Q: What does HSE06+D3(BJ) give for hexagonal VW₃Se₈ (P-6m2, hexagonal)?
A: The largest local magnetic moment (spin contribution) is 1.262 Bohr magnetons.